Simulation summary

Ru7Pb3 (C2/m); PET-OMAD-S (machine-learned potential) (remark: without LO-TO splitting); maximum zone-center phonon frequency (no LO-TO splitting): 217 cm-1